| formula | system | functional | remark | effective attempt frequency ν* (Vineyard) for migration across [-110] [THz] | unstable-mode frequency at the saddle point, across [-110] (magnitude) [THz] |
|---|---|---|---|---|---|
| the Si vacancy on Ni/Si-terminated fluorite NiSi2(110) | ideal cut | r2SCAN meta-GGA | not checked against measurements; this ideal face wouldn't be stable in equilibrium | 270 | 3.7 |